With r2SCAN+D4, we obtain for neutral antisite Ga on the Mg sublattice (Ga_Mg) in Ca2Mg3Ga (R-3m) (simulation box of 24 atoms) a density of states within about 0.4 eV of the Fermi energy of 0.534 states/eV per atom.

Calculations on Pb on the In site (Pb_In) in Ba3InO (R-3m) (1-in-7 replacement) with HSEsol yield a density of states within about 0.4 eV of the Fermi energy of 0.632 states/eV per atom.

Calculations on Nb2RuB2 (P4/mnc) with r2SCAN+SOC yield a density of states within about 0.4 eV of the Fermi energy of 0.527 states/eV per atom.

Calculations on TiAu2 (I4/mmm) with r²SCAN yield a density of states within about 0.4 eV of the Fermi energy of 0.500 states/eV per atom, a DOS spin polarization near E_F of 42.53 % and a largest atomic spin magnetic moment of 0.394 μB.

Calculations on ScRh2Ni (P4/mmm) with r²SCAN yield a density of states within about 0.4 eV of the Fermi energy of 0.992 states/eV per atom.

Calculations on Si on the Al site (Si_Al) in Ta2NiAl3 (R-3m) (1-in-12 replacement) with optPBE-vdW yield a density of states within about 0.4 eV of the Fermi energy of 0.503 states/eV per atom.

With r2SCAN+SOC, we obtain for a neutral native N interstitial (N_i) in Ca5TaN4F2 (Amm2) (simulation box of 36 atoms) a density of states within about 0.4 eV of the Fermi energy of 0.000 states/eV per atom.

With LDA, we obtain for W2VMoS2Te5Se (P1) a density of states within about 0.4 eV of the Fermi energy of 0.441 states/eV per atom.

Calculations on Pb substituting for Al (next to 6 Al and 6 Cr) in HfCrAlC (P-6m2) (1 in 8) with r2SCAN+rVV10 yield a density of states within about 0.4 eV of the Fermi energy of 0.348 states/eV per atom, a DOS spin polarization near E_F of 15.94 %, a total magnetic moment per cell of 15.38 μB and a largest atomic spin magnetic moment of 2.035 μB.

Calculations on a neutral W vacancy (V_W) (site 1 of 7) in Ta4NbW11 (P-4m2) (simulation box of 32 atoms) with HSE06 yield a density of states within about 0.4 eV of the Fermi energy of 0.491 states/eV per atom.

With PBEsol, we obtain for S on the Te site (S_Te) (site 2 of 2) in La4GeTe3 (Cmmm) (1-in-12 replacement) a density of states within about 0.4 eV of the Fermi energy of 0.458 states/eV per atom.

Calculations on Pb on the Tl site (Pb_Tl) in Li2Tl (Cmcm) (1-in-12 replacement) with SOGGA yield a density of states within about 0.4 eV of the Fermi energy of 0.275 states/eV per atom.